Calculated properties

We ran PBEsol ΔSCF on r2SCAN+rVV10 geometries on a surface Ga atom (bonded to 3 O, and to O of the adsorbate; 1.3 Å below the adsorbate-free surface's top heavy atom) beside intact adsorbed hexafluoroacetylacetone (enol) on a-InGaZnO4 with OH coverage of 6.9 nm⁻² (coverage 0.86 per nm²) (remark: its lab check passed, but had no case like this; one small patch, and a learned potential made the glass; the surface is metastable, as it has a lower form; at best metastable, as a reacted form is lower; a bond of the surface opens) and found that its core-level Ga 2p3/2 binding-energy shift (relative to the substrate's own line) is 0.83 eV.